Calculated properties

Task: estimate the r2SCAN result for GaSb (F4̄3m, #216) (in tension along [210], other stresses relaxed).
Answer: distance between the Ga-Sb neighbours that the load stretches most (at 12.5% tensile strain) 2.779 Å, distance between the Ga-Sb neighbours that the load stretches most (at 15% tensile strain) 2.809 Å, distance between the Ga-Sb neighbours that the load stretches most (at 17.5% tensile strain) 2.838 Å, distance between the Ga-Sb neighbours that the load stretches most (at 20% tensile strain) 2.868 Å, distance between the Ga-Sb neighbours that the load stretches most (at 22.5% tensile strain) 2.891 Å and distance between the Ga-Sb neighbours that the load stretches most (at 25% tensile strain) 2.915 Å